Task: estimate the PBE0@PBE result for GaAl5N3P3 in Cm (-0.5% biaxial strain in the (001) plane).
Answer: computed band gap 1.7 eV